DFT results

Task: estimate the r2SCAN meta-GGA result for neutral interstitial selenium in Y<sub>5</sub>SiSe<sub>5</sub> in P-1 (relative to the pure elements, supercell of 33 atoms).
Answer: E<sub>form</sub> 0.7 eV

Task: estimate the r2SCAN meta-GGA result for a neutral tantalum-on-titanium antisite in Ti<sub>2</sub>TaMo<sub>2</sub> in R-3m (relative to the pure elements, supercell of 35 atoms).
Answer: E<sub>form</sub> 0.0 eV

Q: What does DFT (PBEsol) give for a neutral tellurium-on-tin antisite in MgCu<sub>2</sub>SnTe<sub>4</sub> in P-42m (relative to the pure elements, supercell of 32 atoms)?
A: The E<sub>form</sub> is 1.3 eV.

Task: estimate the PET-OMat-S (machine-learned potential) result for a neutral Ni vacancy (next to 4 Al, 4 Cu and 6 Ni) in Ni3CuAl2 in P4/mmm (24-atom cell, from the pure elements).
Answer: E<sub>form</sub> 1.1 eV

Task: estimate the rev-vdW-DF2 result for a neutral vacant lanthanum site in La<sub>2</sub>Pd<sub>3</sub>IrSn<sub>4</sub> in P-4m2 (relative to the pure elements, supercell of 30 atoms) (remark: doubtful: it includes the strain energy of another functional's geometry).
Answer: E<sub>form</sub> 3.8 eV

Task: estimate the PET-OMAD-S (machine-learned potential) result for a neutral titanium-on-copper antisite in Ti<sub>6</sub>CuZn in P4/mmm (relative to the pure elements, supercell of 32 atoms).
Answer: E<sub>form</sub> 0.3 eV

Task: estimate the DFT-LDA result for a neutral Hf vacancy in Hf2ZrTiN2 in Amm2 (24-atom cell, from the pure elements) (remark: doubtful: it includes the strain energy of another functional's geometry).
Answer: E<sub>form</sub> 4.4 eV

Q: What does HSE06 hybrid DFT give for a neutral Hf-on-Ir antisite in Sc2HfIr2 in P-3m1 (45-atom cell, from the pure elements) (remark: doubtful: it includes the strain energy of another functional's geometry)?
A: The E<sub>form</sub> is 5.1 eV.

Q: What does DFT (PBEsol) give for a neutral vacant aluminum site (site 4 of 4) in Al<sub>3</sub>P<sub>2</sub>As in P-4m2 (relative to the pure elements, supercell of 48 atoms)?
A: The E<sub>form</sub> is 4.0 eV.

Q: What does DFT (PBEsol) give for a neutral vacant oxygen site in LiTiNO in Pmmn (relative to the pure elements, supercell of 32 atoms)?
A: The E<sub>form</sub> is 5.5 eV.

Task: estimate the DFT-LDA result for a neutral vacant zirconium site (site 1 of 3) in Zr<sub>5</sub>N<sub>2</sub> in P-1 (N-rich case, periodic cell with 28 atoms) (remark: doubtful: it includes the strain energy of another functional's geometry).
Answer: E<sub>form</sub> 2.2 eV

Q: What does DFT (PBEsol) give for a neutral vacant tungsten site in WMo<sub>3</sub>Ge<sub>5</sub>Si<sub>3</sub> in P4mm (relative to the pure elements, supercell of 48 atoms)?
A: The E<sub>form</sub> is 2.8 eV.

Task: estimate the r2SCAN meta-GGA result for a neutral platinum-on-zirconium antisite in ZrPtGa<sub>2</sub> in Pnma (relative to the pure elements, supercell of 32 atoms).
Answer: E<sub>form</sub> 2.4 eV

Task: estimate the r2SCAN+SOC result for a neutral tantalum-on-platinum antisite (site 4 of 4) in Y<sub>2</sub>TaPt<sub>9</sub> in P4/mmm (relative to the pure elements, supercell of 24 atoms) (remark: doubtful: it includes the strain energy of another functional's geometry).
Answer: E<sub>form</sub> 1.4 eV

Task: estimate the rev-vdW-DF2 result for a neutral Sn-on-Ti antisite in WTi2SnS8 in C2/m (36-atom cell, from the pure elements) (remark: doubtful: it includes the strain energy of another functional's geometry).
Answer: E<sub>form</sub> 3.4 eV

Task: estimate the SevenNet-0 (machine-learned potential) result for a neutral As vacancy (next to 3 Al and 1 In) in InAlAsSb in R3m (32-atom cell, from the pure elements).
Answer: E<sub>form</sub> 2.4 eV

Task: estimate the MACE-MPA-0+D3(BJ) (machine-learned potential) result for a neutral vacant tellurium site in BaIn<sub>2</sub>Te<sub>4</sub> in P4/nbm (relative to the pure elements, supercell of 28 atoms).
Answer: E<sub>form</sub> 1.9 eV

Task: estimate the DFT (PBEsol) result for a neutral Zr vacancy (site 4 of 4) in Zr5Ti3N8 in Cmm2 (32-atom cell, from the pure elements).
Answer: E<sub>form</sub> 3.4 eV

Task: estimate the r2SCAN meta-GGA result for a neutral krypton interstitial defect in weberite Na<sub>2</sub>NiFeF<sub>7</sub> (relative to the pure elements, supercell of 44 atoms) (remark: not the ground state; doubtful: it includes the strain energy of another functional's geometry).
Answer: E<sub>form</sub> 2.1 eV

Q: What does r2SCAN+SOC give for a neutral Pd-on-Ti antisite in Ti2MoPd in Fm-3m (32-atom cell, from the pure elements)?
A: The E<sub>form</sub> is 1.3 eV.

Q: What does OFR2 give for a neutral vacant selenium site (site 7 of 8) in PtSnTa<sub>2</sub>Se<sub>8</sub> in P3m1 (relative to the pure elements, supercell of 36 atoms) (remark: doubtful: it includes the strain energy of another functional's geometry)?
A: The E<sub>form</sub> is 2.6 eV.

Task: estimate the r2SCAN+rVV10 result for a neutral iron-on-antimony antisite in Ti<sub>2</sub>FeCoSb<sub>2</sub> in P-4m2 (relative to the pure elements, supercell of 24 atoms) (remark: doubtful).
Answer: E<sub>form</sub> 3.2 eV

Q: What does OFR2 give for a neutral tin-on-zirconium antisite in ZrSn<sub>2</sub>Se<sub>6</sub> in P-3m1 (relative to the pure elements, supercell of 36 atoms) (remark: doubtful: it includes the strain energy of another functional's geometry)?
A: The E<sub>form</sub> is 3.7 eV.

Task: estimate the rVV10 result for a neutral Hf-site vacancy (site 4 of 4) in Hf4SSeTe6 in No. 6 (24-atom cell, from the pure elements).
Answer: E<sub>form</sub> 3.3 eV